Computed values

| crystal | symmetry | case | functional | remark | result |
|---|---|---|---|---|---|
| NpO2F2 | R-3m | - | r2SCAN+D3(BJ) | doubtful | orientationally averaged effective hole mass (harmonic average) 9.025 m₀ |
| Ba2CdSb2 | Cmc21 | - | r2SCAN | - | conduction-band effective mass 0.20 m₀ |
| Lu3Ru2Ge3 (010) | Cmcm | t_film = 10.5 Å | r2SCAN | - | average nearest-neighbor distance ⟨d_NN⟩ 2.629 Å; separation of the film's two opposite outermost atomic planes 8.470 Å; shortest interatomic contact 2.436 Å |
| Zr2PtS6 | C2/m | - | r2SCAN+D3(BJ) | - | length of lattice vector a 6.171 Å; lattice constant b 10.69 Å; unit cell dimension c 5.962 Å; volumetric mass density 4.813 g/cm³; average nearest-neighbor distance ⟨d_NN⟩ 2.457 Å; mean separation ⟨d⟩ between platinum and its 6 closest neighbors 2.429 Å |
| PtS2 | - | neutral Pt-on-S antisite in a sheet, 36-atom cell | mBEEF | doubtful | E_vac − E_CBM 4.56 eV |
| MgPt2In | I4/mmm | (100) surface, 10.4 Å film | HISS | - | density of electronic states g(E) within roughly 0.2 eV on either side of the Fermi level 0.311 states/eV per atom |
| Ti4CoCu3 | I4mm | Ti_Cu^{0} (next to 4 Co, 4 Cu and 6 Ti), 32-atom supercell, elemental reference states | PBEsol | - | formation energy 0.76 eV |
| Sc2SbTe (11-20) | R3m | t_film = 8.1 Å | HSEsol | - | calculated electronic band gap 0.00 eV |
| Co4In3Sn4Pb | Amm2 | - | PBEsol | - | mean atomic volume 18.1 Å^3/atom |
| Hf2CN4 | P-3m1 | (11-20) surface, 8.8 Å film | optB88-vdW | - | E_vac − E_CBM 3.28 eV |
| Pt2AgTe3 | P-3m1 | Te_i^{0}, 36-site supercell | PBEsol | doubtful: a label or description may not fit the structure that was computed | density of electronic states g(E) within roughly 0.4 eV on either side of the Fermi level 0.297 states/eV per atom |
| Mg2Al2Se3Te2 | P-3m1 | sheet, 1 layer | PBEsol+D3(BJ) | - | E_vac − E_CBM 3.04 eV |
| InPd4Bi3 | Imm2 | - | PBEsol | - | E_f -0.34 eV atom⁻¹ |
| Sr6TiO8 | Fm-3m | Sc substituting for Sr, 1 in 12 | HSE06 | - | calculated largest eigenvalue gap in the neighborhood of the Fermi level 4.154 eV; calculated energy separation between the highest filled and lowest empty states 0.053 eV; maximum local spin moment 0.631 μ_B |
| WMoS3Se | P2/m | two-dimensional (2D) nanosheet, N = 2 layers | LDA | - | ionisation energy 5.62 eV |
| AmI2 | P21/c | - | PBEsol+U | - | maximum local spin moment 6.694 μ_B |
| Zr2S3 | C2/m | Vac_Zr^{0} (site 1 of 3), 30-atom simulation cell, S-rich chemical potentials | HSE06 | doubtful: it includes the strain energy of another functional's geometry | formation energy -1.51 eV |
| HfGeSe4 | I41/a | - | PBEsol | - | mean atomic volume 22.2 Å^3/atom |
| Sc2S2Te | Immm | (010) surface, 10.1 Å film | HSE06 | - | E_vac − E_CBM 3.85 eV |
| Sn2BiTaO6 | R3 | Ga_Sn (site 2 of 2), 1-in-8 replacement | r2SCAN+rVV10 | - | length of lattice vector a 5.530 Å; unit cell dimension c 19.35 Å; average bond length at the dopant site (3 nearest neighbors) 1.925 Å; relative change in volume per atom -3.239 % |
| CaYIr (110) | F-43m | t_film = 16.6 Å | r2SCAN | - | surface energy per unit area 0.97 J m⁻² |
| Ti2MnFeRh2Al2 | P-4m2 | - | PBEsol+DMFT | - | maximum long-time d-shell magnetic moment in the paramagnetic phase 1.244 μ_B; maximum instantaneous local moment of a d shell 2.180 μ_B |
| LaCrAs2 | - | slab cut parallel to the (11-20) plane, roughly 8 angstroms thick, using the ordered phase's crystallographic axes | r2SCAN | - | electron work function 3.63 eV |
| MgLaIrGe2 (100) | I-4m2 | t_film = 8.3 Å | HSE06 | - | electron work function 3.32 eV |
| Cu2NiSiO5 | C2/m | - | HSE06 | - | calculated electronic band gap 3.05 eV |
| Sr2PbGe2 (100) | Cmmm | t_film = 8.1 Å | r2SCAN+rVV10 | - | surface energy per unit area 0.91 J m⁻² |
| Mn3Sb | - | (111) film, about 9 Å thick | PBEsol+SOC | - | density of electronic states g(E) within roughly 0.2 eV on either side of the Fermi level 1.049 states/eV per atom; maximum local spin moment 2.470 μ_B; largest absolute orbital contribution to an atom's magnetic moment 0.026 μ_B |
| Ga2GeSe | I-42d | - | optB86b-vdW | doubtful: it includes the strain energy of another functional's geometry | E_f -0.28 eV atom⁻¹ |
| FeCoNi4S8 | I-4m2 | Co_i^{0}, 28-atom supercell, elemental reference states | HSE06 | doubtful: it includes the strain energy of another functional's geometry | formation energy 0.70 eV |
| hexagonal Laves phase Be2Re (10-10) | - | t_film = 7.5 Å | TASK | - | density of electronic states g(E) within roughly 0.2 eV on either side of the Fermi level 0.429 states/eV per atom |
| HfPd9Zn2 | P4/mmm | Ag_Pd (site 2 of 4), 1-in-36 replacement | r2SCAN | - | length of lattice vector a 3.936 Å; unit cell dimension c 11.65 Å; average bond length at the dopant site (12 nearest neighbors) 2.769 Å; relative change in volume per atom 0.323 % |
| LaSc2Al2 | P4/mbm | - | PBEsol | - | calculated electronic band gap 0.00 eV |